Computed values

Formula; Space group; System; Functional; Result
LaThN2Br; No. 156; temperature: 300; Boltzmann equation in r2SCAN+rVV10; isotropic average of the lattice thermal conductivity tensor at 300 K (Boltzmann transport, r2SCAN meta-GGA) 8.78 W m-1 K-1
Pt2Sc2O7; No. 227; temperature: 300, grain: 20; Boltzmann equation in r2SCAN; "isotropic average of the lattice thermal conductivity tensor at 300 K (Boltzmann transport, r2SCAN meta-GGA) 15.02 W m-1 K-1; 300 K lattice thermal conductivity (LTC) in the lowest-κ direction from r2SCAN Boltzmann transport calculations 15.02 W m-1 K-1; lattice thermal conductivity anisotropy ratio κ_max/κ_min at 300 K (BTE, r2SCAN) 1.00; r2SCAN Boltzmann-equation mean phonon linewidth relative to frequency at 300 K 2.0 %; Wigner coherence term as a fraction of the total lattice thermal conductivity at 300 K (r2SCAN, Boltzmann transport) 4 %; r2SCAN lattice thermal conductivity at 300 K for a grain size of 20 nm 3.6 W m-1 K-1"
TaOI2; No. 12; temperature: 300; Boltzmann equation in r2SCAN+rVV10; isotropic average of the lattice thermal conductivity tensor at 300 K (Boltzmann transport, r2SCAN meta-GGA) 12.41 W m-1 K-1
BaB8O6; No. 12; temperature: 300; Boltzmann equation in r2SCAN; isotropic average of the lattice thermal conductivity tensor at 300 K (Boltzmann transport, r2SCAN meta-GGA) 4.08 W m-1 K-1
SrMg2Al2N4; No. 83; temperature: 300; Boltzmann equation in r2SCAN; "isotropic average of the lattice thermal conductivity tensor at 300 K (Boltzmann transport, r2SCAN meta-GGA) 9.15 W m-1 K-1; lattice thermal conductivity along the least conductive direction at 300 K (r2SCAN) 5.97 W m-1 K-1; maximum-to-minimum directional phonon thermal conductivity ratio at 300 K from the r²SCAN functional 2.6; mean relative phonon linewidth at 300 K (r2SCAN) 0.9 %; Wigner coherence term as a fraction of the total lattice thermal conductivity at 300 K (r2SCAN, Boltzmann transport) 4 %"
NbSCl; No. 186; temperature: 300; Boltzmann equation in r2SCAN+rVV10; isotropic average of the lattice thermal conductivity tensor at 300 K (Boltzmann transport, r2SCAN meta-GGA) 41.99 W m-1 K-1
RhBO3; No. 167; temperature: 300; Boltzmann equation in r2SCAN; "isotropic average of the lattice thermal conductivity tensor at 300 K (Boltzmann transport, r2SCAN meta-GGA) 63.01 W m-1 K-1; lattice thermal conductivity along the least conductive direction at 300 K (r2SCAN) 58.00 W m-1 K-1; lattice thermal conductivity anisotropy ratio κ_max/κ_min at 300 K (BTE, r2SCAN) 1.13; r2SCAN Boltzmann-equation mean phonon linewidth relative to frequency at 300 K 0.6 %; Wigner coherence term as a fraction of the total lattice thermal conductivity at 300 K (r2SCAN, Boltzmann transport) 1 %"
K3NaGe4; No. 63; temperature: 300; Boltzmann equation in r2SCAN; isotropic average of the lattice thermal conductivity tensor at 300 K (Boltzmann transport, r2SCAN meta-GGA) 0.36 W m-1 K-1
PtHf2Se4S2; No. 164; -; Boltzmann equation in r2SCAN+D4; isotropic average of the lattice thermal conductivity tensor at 300 K (Boltzmann transport, r2SCAN meta-GGA) 16.46 W m-1 K-1
Ca3Co(CN)3; P63/m; temperature: 300; Boltzmann equation in r2SCAN; isotropic average of the lattice thermal conductivity tensor at 300 K (Boltzmann transport, r2SCAN meta-GGA) 1.94 W m-1 K-1
AlSnO(BO3); Pnma; temperature: 300; Boltzmann equation in r2SCAN; "isotropic average of the lattice thermal conductivity tensor at 300 K (Boltzmann transport, r2SCAN meta-GGA) 7.54 W m-1 K-1; lattice thermal conductivity along the least conductive direction at 300 K (r2SCAN) 6.08 W m-1 K-1; maximum-to-minimum directional phonon thermal conductivity ratio at 300 K from the r²SCAN functional 1.6; mean relative phonon linewidth at 300 K (r2SCAN) 1.3 %; Wigner coherence term as a fraction of the total lattice thermal conductivity at 300 K (r2SCAN, Boltzmann transport) 6 %"
Mg3Nb6O11; No. 164; -; Boltzmann equation in r2SCAN; isotropic average of the lattice thermal conductivity tensor at 300 K (Boltzmann transport, r2SCAN meta-GGA) 18.18 W m-1 K-1
CsK2AuO2; No. 58; temperature: 300; Boltzmann equation in r2SCAN; isotropic average of the lattice thermal conductivity tensor at 300 K (Boltzmann transport, r2SCAN meta-GGA) 0.82 W m-1 K-1
TlCuHfS3; No. 63; -; Boltzmann equation in r2SCAN; isotropic average of the lattice thermal conductivity tensor at 300 K (Boltzmann transport, r2SCAN meta-GGA) 1.57 W m-1 K-1
Li3Y2Co9O18; No. 12; temperature: 300; Boltzmann equation in r2SCAN; "isotropic average of the lattice thermal conductivity tensor at 300 K (Boltzmann transport, r2SCAN meta-GGA) 19.67 W m-1 K-1; lattice thermal conductivity along the least conductive direction at 300 K (r2SCAN) 5.59 W m-1 K-1; maximum-to-minimum directional phonon thermal conductivity ratio at 300 K from the r²SCAN functional 5.3; mean relative phonon linewidth at 300 K (r2SCAN) 0.9 %; Wigner coherence term as a fraction of the total lattice thermal conductivity at 300 K (r2SCAN, Boltzmann transport) 3 %"
HoCuS2; No. 62; temperature: 300; Boltzmann equation in r2SCAN+rVV10; "isotropic average of the lattice thermal conductivity tensor at 300 K (Boltzmann transport, r2SCAN meta-GGA) 2.32 W m-1 K-1; 300 K lattice thermal conductivity (LTC) in the lowest-κ direction from r2SCAN Boltzmann transport calculations 1.93 W m-1 K-1; lattice thermal conductivity anisotropy ratio κ_max/κ_min at 300 K (BTE, r2SCAN) 1.51; mean relative phonon linewidth at 300 K (dispersion-corrected r2SCAN) 4.0 %; relative coherence contribution to the lattice thermal conductivity at 300 K (dispersion-corrected r2SCAN) 8 %"
PbSc2Se4; Pnma; temperature: 300; Boltzmann equation in r2SCAN+rVV10; "isotropic average of the lattice thermal conductivity tensor at 300 K (Boltzmann transport, r2SCAN meta-GGA) 0.79 W m-1 K-1; 300 K lattice thermal conductivity (LTC) in the lowest-κ direction from r2SCAN Boltzmann transport calculations 0.56 W m-1 K-1; lattice thermal conductivity anisotropy ratio κ_max/κ_min at 300 K (BTE, r2SCAN) 2.24; mean relative phonon linewidth at 300 K (dispersion-corrected r2SCAN) 5.2 %; relative coherence contribution to the lattice thermal conductivity at 300 K (dispersion-corrected r2SCAN) 33 %"
RbI2Br; No. 62; temperature: 300; Boltzmann equation in r2SCAN+rVV10; "isotropic average of the lattice thermal conductivity tensor at 300 K (Boltzmann transport, r2SCAN meta-GGA) 0.33 W m-1 K-1; 300 K lattice thermal conductivity (LTC) in the lowest-κ direction from r2SCAN Boltzmann transport calculations 0.27 W m-1 K-1; lattice thermal conductivity anisotropy ratio κ_max/κ_min at 300 K (BTE, r2SCAN) 1.38"
spinel CdSc2S4; -; temperature: 300, grain: 50; Boltzmann equation in r2SCAN; "isotropic average of the lattice thermal conductivity tensor at 300 K (Boltzmann transport, r2SCAN meta-GGA) 6.76 W m-1 K-1; r2SCAN lattice thermal conductivity at 300 K for a grain size of 50 nm 2.9 W m-1 K-1"
ErSI; No. 166; temperature: 300; Boltzmann equation in r2SCAN+rVV10; "isotropic average of the lattice thermal conductivity tensor at 300 K (Boltzmann transport, r2SCAN meta-GGA) 1.94 W m-1 K-1; 300 K lattice thermal conductivity (LTC) in the lowest-κ direction from r2SCAN Boltzmann transport calculations 0.61 W m-1 K-1; ratio of the largest to the smallest principal lattice thermal conductivity at 300 K in r2SCAN with van der Waals interactions 4.3; mean relative phonon linewidth at 300 K (dispersion-corrected r2SCAN) 1.9 %; Wigner coherence term as a fraction of the total lattice thermal conductivity at 300 K (r2SCAN, Boltzmann transport) 3 %"
Ba3MoO3N2; I4cm; temperature: 300; Boltzmann equation in r2SCAN+rVV10; isotropic average of the lattice thermal conductivity tensor at 300 K (Boltzmann transport, r2SCAN meta-GGA) 1.46 W m-1 K-1
PtGe2O6; P42/mnm; temperature: 300, grain: 20; Boltzmann equation in r2SCAN; "isotropic average of the lattice thermal conductivity tensor at 300 K (Boltzmann transport, r2SCAN meta-GGA) 35.76 W m-1 K-1; 300 K lattice thermal conductivity (LTC) in the lowest-κ direction from r2SCAN Boltzmann transport calculations 31.71 W m-1 K-1; lattice thermal conductivity anisotropy ratio κ_max/κ_min at 300 K (BTE, r2SCAN) 1.38; r2SCAN Boltzmann-equation mean phonon linewidth relative to frequency at 300 K 0.7 %; Wigner coherence term as a fraction of the total lattice thermal conductivity at 300 K (r2SCAN, Boltzmann transport) 1 %; r2SCAN lattice thermal conductivity at 300 K for a grain size of 20 nm 8.7 W m-1 K-1"
CaIn2Te4; No. 66; temperature: 300; Boltzmann equation in r2SCAN+rVV10; "isotropic average of the lattice thermal conductivity tensor at 300 K (Boltzmann transport, r2SCAN meta-GGA) 0.79 W m-1 K-1; 300 K lattice thermal conductivity (LTC) in the lowest-κ direction from r2SCAN Boltzmann transport calculations 0.60 W m-1 K-1; lattice thermal conductivity anisotropy ratio κ_max/κ_min at 300 K (BTE, r2SCAN) 1.85"
SnSeS; R-3m; temperature: 300; Boltzmann equation in r2SCAN+rVV10; "isotropic average of the lattice thermal conductivity tensor at 300 K (Boltzmann transport, r2SCAN meta-GGA) 7.84 W m-1 K-1; 300 K lattice thermal conductivity (LTC) in the lowest-κ direction from r2SCAN Boltzmann transport calculations 0.68 W m-1 K-1; lattice thermal conductivity anisotropy ratio κ_max/κ_min at 300 K (BTE, r2SCAN) 16.79; r2SCAN Boltzmann-equation mean phonon linewidth relative to frequency at 300 K 1.8 %; Wigner coherence term as a fraction of the total lattice thermal conductivity at 300 K (r2SCAN, Boltzmann transport) 2 %"
MgGe(PO4)2; C2/m; temperature: 300; Boltzmann equation in r2SCAN; isotropic average of the lattice thermal conductivity tensor at 300 K (Boltzmann transport, r2SCAN meta-GGA) 10.22 W m-1 K-1
Bi2PtTeSe4; No. 156; temperature: 300; Boltzmann equation in r2SCAN+D4; isotropic average of the lattice thermal conductivity tensor at 300 K (Boltzmann transport, r2SCAN meta-GGA) 4.58 W m-1 K-1
ZnGa2TiN4; No. 121; temperature: 300; Boltzmann equation in r2SCAN; "isotropic average of the lattice thermal conductivity tensor at 300 K (Boltzmann transport, r2SCAN meta-GGA) 60.68 W m-1 K-1; lattice thermal conductivity along the least conductive direction at 300 K (r2SCAN) 60.20 W m-1 K-1; lattice thermal conductivity anisotropy ratio κ_max/κ_min at 300 K (BTE, r2SCAN) 1.02; r2SCAN Boltzmann-equation mean phonon linewidth relative to frequency at 300 K 0.6 %; Wigner coherence term as a fraction of the total lattice thermal conductivity at 300 K (r2SCAN, Boltzmann transport) 0.0 %"
Sn3Se2S4; No. 12; -; Boltzmann equation in r2SCAN+rVV10; "isotropic average of the lattice thermal conductivity tensor at 300 K (Boltzmann transport, r2SCAN meta-GGA) 6.84 W m-1 K-1; 300 K lattice thermal conductivity (LTC) in the lowest-κ direction from r2SCAN Boltzmann transport calculations 1.67 W m-1 K-1; Wigner coherence term as a fraction of the total lattice thermal conductivity at 300 K (r2SCAN, Boltzmann transport) 4 %; mean relative phonon linewidth at 300 K (dispersion-corrected r2SCAN) 1.9 %; ratio of the largest to the smallest principal lattice thermal conductivity at 300 K in r2SCAN with van der Waals interactions 6.2"
GaZrS3; P-3m1; -; Boltzmann equation in r2SCAN+rVV10; "isotropic average of the lattice thermal conductivity tensor at 300 K (Boltzmann transport, r2SCAN meta-GGA) 13.26 W m-1 K-1; 300 K lattice thermal conductivity (LTC) in the lowest-κ direction from r2SCAN Boltzmann transport calculations 1.57 W m-1 K-1; Wigner coherence term as a fraction of the total lattice thermal conductivity at 300 K (r2SCAN, Boltzmann transport) 1 %; mean relative phonon linewidth at 300 K (dispersion-corrected r2SCAN) 2.3 %; ratio of the largest to the smallest principal lattice thermal conductivity at 300 K in r2SCAN with van der Waals interactions 12.2"
ZnSc2S4; No. 227; -; Boltzmann equation in r2SCAN; "isotropic average of the lattice thermal conductivity tensor at 300 K (Boltzmann transport, r2SCAN meta-GGA) 9.04 W m-1 K-1; r2SCAN lattice thermal conductivity at 300 K for a grain size of 50 nm 3.4 W m-1 K-1"
RaGeTeO6; No. 149; temperature: 300; Boltzmann equation in r2SCAN; isotropic average of the lattice thermal conductivity tensor at 300 K (Boltzmann transport, r2SCAN meta-GGA) 7.67 W m-1 K-1
α-BaZn2P2; -; temperature: 300; Boltzmann equation in r2SCAN+rVV10; "isotropic average of the lattice thermal conductivity tensor at 300 K (Boltzmann transport, r2SCAN meta-GGA) 3.61 W m-1 K-1; 300 K lattice thermal conductivity (LTC) in the lowest-κ direction from r2SCAN Boltzmann transport calculations 3.05 W m-1 K-1; lattice thermal conductivity anisotropy ratio κ_max/κ_min at 300 K (BTE, r2SCAN) 1.54; mean relative phonon linewidth at 300 K (dispersion-corrected r2SCAN) 1.6 %; relative coherence contribution to the lattice thermal conductivity at 300 K (dispersion-corrected r2SCAN) 4 %"